First-principles data

crystal, symmetry, system, method, remark, result, experiment
trigonal HfNb5Mo6, P-3m1, -, r²SCAN, -, density 9.98 g/cm³; cohesive energy 6.11 eV/atom; states at Fermi level 0.719 per eV per atom, -
trigonal WAlGe, P3212, -, PBEsol, -, density 10.60 g/cm³; states at Fermi level 0.61 per eV per atom, -
tetragonal Cu2MgGeTe4, I-42m, "temperature: 900, bands: hse06, carriers: holes, doping: 19", "AMSET without the carriers' screening of phonons (r²SCAN's bands fitted to HSE06's, with spin-orbit coupling)", -, Seebeck coefficient with 10¹⁹ holes per cm³ at 900 K by AMSET 414 μV/K; peak power factor with holes at 900 K by AMSET 45.4 μW/(cm K²); peak power factor with holes at 900 K by AMSET along the best axis 47.6 μW/(cm K²); ratio of the best axis's peak power factor with holes at 900 K by AMSET to the worst axis's at that doping 1.2; peak figure of merit with holes at 900 K for an assumed lattice 1.83, -
rhombohedral Zr3N4, R-3m, temperature: 300, Boltzmann equation in r²SCAN, -, "mean width of the phonons, as a share of their frequency, in r2SCAN at 300 K 15.1 %", -
monoclinic Bi2OF4, P21/m, -, r²SCAN+rVV10, -, density 8.36 g/cm³; energy above competing phases 102 meV/atom; cohesive energy 3.94 eV/atom, -
rhombohedral LiTi4C3ON, R3m, -, r²SCAN, -, formation energy -1.42 eV/atom, -
monoclinic GeSi11C12, Pm, "wavelength: 193, thickness: 1000, diameter: 30, bias: 2, gap: HSE06, bands: semilocal", "a photodiode's simulation (drift-diffusion, with HSE06's gap and AMSET on r²SCAN's bands)", -, photodiode bandwidth 41.49 GHz; quantum efficiency at 193 nm 100 %; bandwidth-efficiency product 41.49 GHz; saturation current density 6294.2 A/cm², -
monoclinic HfSe2S, P21/m, "temperature: 300, mass of: Se, mass: 32.1", "Boltzmann equation in r²SCAN+rVV10, with Se's mass set to 32.1", -, "share of the lattice thermal conductivity that is tunnelling between modes at 300 K by the Boltzmann equation in r2SCAN, with one element's mass changed 6.00 %; share of the heat-carrying phonons' scattering that is by four-phonon collisions at 300 K by the Boltzmann equation in r2SCAN, with one element's mass changed 18.0 %; free path beyond which half of the heat is carried at 300 K by the Boltzmann equation in r2SCAN, with one element's mass changed 7.9 nm; lattice thermal conductivity along a at 300 K by the Boltzmann equation in r2SCAN, with one element's mass changed 3.21 W/(m K); lattice thermal conductivity along b at 300 K by the Boltzmann equation in r2SCAN, with one element's mass changed 4.94 W/(m K); lattice thermal conductivity along c at 300 K by the Boltzmann equation in r2SCAN, with one element's mass changed 0.36 W/(m K)", -
hexagonal Ca3Mg6SnGeSi3(12-33) surface, P63, -, r²SCAN, may be polar, surface energy 0.97 J/m2, -
trigonal Cs2TlIBr2(01-12) surface, P-3m1, -, r²SCAN, -, ionization potential 5.57 eV, -
Ti3GaN, Pm-3m, -, r²SCAN, -, theoretical band gap 0.00 eV, -
rhombohedral BiCdO3, R3, -, r²SCANh, -, formation energy -1.11 eV/atom, -
tetragonal Mg2ZnAsP, I41/acd, temperature: 300, "Boltzmann equation in PET-MAD, on a structure that the potential relaxed and DFT didn't", -, share of the lattice thermal conductivity that is tunnelling between modes at 300 K by the Boltzmann equation in a learned potential 31.92 %; share of the heat-carrying phonons' scattering that is by four-phonon collisions at 300 K by the Boltzmann equation in a learned potential 7.4 %; free path beyond which half of the heat is carried at 300 K by the Boltzmann equation in a learned potential 32.5 nm; lattice thermal conductivity along a at 300 K by the Boltzmann equation in a learned potential 1.25 W/(m K); lattice thermal conductivity along b at 300 K by the Boltzmann equation in a learned potential 1.25 W/(m K); lattice thermal conductivity along c at 300 K by the Boltzmann equation in a learned potential 0.87 W/(m K), -
orthorhombic COF2, Cmcm, -, BSE on r²SCAN, -, linear dichroism of the C K edge 28.10 Mb; depth of the C K edge's first peak under the conduction band by the Bethe-Salpeter equation 8.9 eV, -
rhombohedral Y4As3, R-3m, -, isotropic Eliashberg theory in r²SCAN, -, superconducting temperature by isotropic Eliashberg theory 0.0 K, -
orthorhombic Al2O3, Cmc21, -, HSE06, -, theoretical least direct gap 6.06 eV, "Al2O3 (sapphire, R-3c): band gap = 9.0 eV"
Fe3GaTe2, P63/mmc, -, PBEsol, -, volume 18.6 Å³/atom, -
BaSrHgSn, F-43m, -, r²SCAN, -, density 6.42 g/cm³; energy above competing phases 11 meV/atom; cohesive energy 2.63 eV/atom, -
orthorhombic Pd5Si3(111) surface, Amm2, -, r²SCAN, -, surface energy 1.31 J/m2, -
rhombohedral La8Pt3Te5, R-3m, -, r²SCAN, -, mean ε2 of the transitions between bands from 800 to 2500 nm 13.9; mean absorption of a small sphere in water from 700 to 1350 nm 13.1 μm² per μm³; mean absorption of a small sphere in water from 400 to 700 nm 8.6 μm² per μm³, -
monoclinic LuYO2(O2), Cm, -, Boltzmann equation in r²SCAN, -, "share of the lattice thermal conductivity that is tunnelling between modes at 300 K by the Boltzmann equation in r2SCAN 1.01 %; ratio of the best direction's lattice thermal conductivity to the worst's at 300 K by the Boltzmann equation in r2SCAN 1.43; lattice thermal conductivity in its worst direction at 300 K by the Boltzmann equation in r2SCAN 12.52 W/(m K); mean width of the phonons, as a share of their frequency, at 300 K by the Boltzmann equation in r2SCAN 1.21 %; mean lattice thermal conductivity in r2SCAN at 300 K 15.7 W/(m K)", -
CuAuHg, F-43m, -, r²SCAN+rVV10, -, shear modulus 11 GPa; Young's modulus 32 GPa, -
trigonal Al5Nb3O12, P-3c1, -, r²SCAN+rVV10, -, theoretical Kane energy of the transition across the least direct gap 0.52 eV, -
Sr4Ta2O9, P-3c1, -, HSE06, -, magnetic moment 0.00 μB/atom, -
tetragonal Be3I4Br2, I-42d, -, HSE06+D3, -, theoretical band gap 4.96 eV, -
rhombohedral InAlAs2, R3m, -, HSE06, -, theoretical least direct gap 1.39 eV; theoretical band gap with spin-orbit coupling 1.26 eV, -
orthorhombic Pd7Zn8, Immm, -, r²SCAN, -, volume 13.9 Å³/atom, -
BaLa2GeSe2, P-3m1, (01-11) surface, r²SCAN, -, surface energy 0.70 J/m2, -
Ca2PbS3, P-3m1, -, r²SCAN, -, electronic permittivity by r2SCAN 6.40, -
MgIr2Sn2, Pmmn, -, "HSE06, intrinsic part, bands filled at 300 K", -, spin Hall conductivity in HSE06 525 ħ/e S/cm; spin Hall conductivity in HSE06 with the spin along its own flow 122 ħ/e S/cm, -
rhombohedral CsKSb, R-3m, -, r²SCAN, -, formation energy -0.54 eV/atom, -
YCBr, C2/m, spin-orbit: if heavy, anisotropic Eliashberg theory in r²SCAN, -, "superconducting temperature by anisotropic Eliashberg theory in r2SCAN, with any correction for spin-orbit coupling 6.4 K", -